Calculated properties

Cd2ZnS2Se (P3m1); PET-MAD-S 1.6 (machine-learned potential); atomic volume: 24 A^3/atom